Calculated properties

Y3SbSe2 (Immm) was studied in DFT-r2SCAN, where its heat of formation equals -1.81 eV per atom.
the Ba-Pt-Cu compound Ba₆PtCu (Amm2) was studied in DFT-r2SCAN, where its heat of formation equals -0.22 eV per atom.
K₂BaCdP₂ (potassium barium cadmium phosphide) (Pmc2₁) was studied in DFT-r2SCAN, where its heat of formation equals -0.71 eV per atom.
Within DFT-r2SCAN, the Cu-Zn-Ga compound Cu₄Zn₃Ga₂ (P4/mmm) is found to have a heat of formation of -0.10 eV per atom.